| crystal | case | theory | remark | result |
|---|---|---|---|---|
| free-standing (111) slab of polar orthorhombic (Pca21) HfO2 with 4 cation layers | polar axis along c, 4 H2O adsorbed on each surface and 1 H⁺ transferred from the positive to the negative surface per 45 Å² cell | one-shot HSE06 on r²SCAN+rVV10 orbitals and geometries | this method missed its lab check; some molecules are loosely bound and turn easily; sensitive to the arrangement of H; the k-mesh can miss a band edge | bulk-referenced ionization potential of the positively polarized surface 6.98 eV; IE from the bulk valence band edge (P⁻ face) 6.04 eV |
| unsupported (010) nanosheet comprising 6 cationic layers of antipolar Pbca-ZrO2 | ε∥ = +3% (biaxial), both faces clean, (hkl) in the 10.1 × 5.3 × 5.1 Å setting | r²SCAN+rVV10 | not checked against measurements; it may have no barrier to the lower form; only metastable; the k-mesh can miss a band edge | ionisation potential averaged over the two faces 8.17 eV; E_vac − E_CBM averaged over both faces 4.01 eV; calculated band gap (counting any surface states) 4.15 eV |
| M-phase (P21/c) Hf0.5Zr0.5O2 (-101) film with 8 layers of metal ions and vacuum on both sides | Hf and Zr planes interleaved one by one, 1×2 periodic cell, both faces bare | r²SCAN+rVV10 | the same calculation in HSE06 missed its lab check; the k-mesh can miss a band edge | mean bulk-based ionization potential (IP) of the top and bottom surfaces 6.70 eV |